DFT results

Formula, Symmetry, Case, Theory, Isotropic ¹³C hyperfine coupling a [MHz], Axial ¹³C hyperfine coupling b (A∥ = a + 2b) [MHz], Net spin on the atom (in its Voronoi cell) [electrons]
4H-SiC, -, "As–Cl complex (As_Si–Cl_C), 4H polytype, charge -1, spin 1/2, on the hexagonal site of C and the hexagonal site of Si, about C1 symmetry, nucleus: C with 4 Si at 1.84 to 1.89 Å, 1.84 Å from the atom with the most spin", DD-PBE0 on HSE06 geometries, 27.1, 2.33, 0.032
C, Fd-3m, "Mn on C's site, charge 0, spin 1/2, about D2d symmetry, nucleus: C with 4 C at 1.51 to 1.55 Å, 2.56 Å from the atom with the most spin, mean of 8 alike", DD-PBE0 on HSE06 geometries, 4.93, 1.40, 0.004